Simulation summary

formula & space group & case & theory & remark & result \\
\hline
GaCuPdHf & F-43m & (110) face, 4.4 Å thick layer & r2SCAN+SOC & - & D(E) averaged from about 0.2 eV below to about 0.2 eV above E_F 0.588 states/eV per atom \\
AuAsTe & P-1 & - & rev-vdW-DF2 & - & D(E) averaged from about 0.2 eV below to about 0.2 eV above E_F 0.329 states/eV per atom \\
Ba2CaCu2ZnO6 & P4/mmm & (101) surface, 3.7 Å film & HSE12s & - & D(E) averaged from about 0.2 eV below to about 0.2 eV above E_F 0.268 states/eV per atom \\
Co3IrRu & Imm2 & (010) face, 7.1 Å thick layer & DFT (PBEsol) & - & D(E) averaged from about 0.2 eV below to about 0.2 eV above E_F 1.562 states/eV per atom; spin polarisation of the electronic states near the Fermi level -18.88 %; largest atomic spin magnetic moment 1.454 Bohr magnetons \\
ZnAuMg6 & I4/mmm & (100) face, 4.6 Å thick layer & DFT (PBEsol) & - & D(E) averaged from about 0.2 eV below to about 0.2 eV above E_F 0.400 states/eV per atom \\
SrSn2Ge2 & P-3m1 & (10-11) surface, 10.6 Å film & PBEsol+D3(BJ) & doubtful & D(E) averaged from about 0.2 eV below to about 0.2 eV above E_F 0.404 states/eV per atom \\
PtBi2 & Pnnm & (001) surface, 10.4 Å film & HSE06 hybrid DFT & doubtful & D(E) averaged from about 0.2 eV below to about 0.2 eV above E_F 0.385 states/eV per atom \\
GaZnNb & P4/nmm & (100) face, 9.2 Å thick layer & optB88-vdW & - & D(E) averaged from about 0.2 eV below to about 0.2 eV above E_F 0.590 states/eV per atom \\
TaWS3Se & Cm & sheet, 2 layers & r2SCAN+D3(BJ) & - & D(E) averaged from about 0.2 eV below to about 0.2 eV above E_F 0.438 states/eV per atom \\
HfTaS2Se2 & Cm & sheet, 1 layer & r2SCAN+SOC & - & D(E) averaged from about 0.2 eV below to about 0.2 eV above E_F 0.387 states/eV per atom \\
BaZn2AlSn & I4mm & (100) surface, 4.6 Å film & r2SCAN+D3(BJ)+SOC & - & D(E) averaged from about 0.2 eV below to about 0.2 eV above E_F 0.477 states/eV per atom \\
CdPd2Ce2 & P4/mbm & (100) face, 3.8 Å thick layer & DFT (PBEsol) & - & D(E) averaged from about 0.2 eV below to about 0.2 eV above E_F 3.604 states/eV per atom; spin polarisation of the electronic states near the Fermi level 81.90 %; largest atomic spin magnetic moment 0.984 Bohr magnetons \\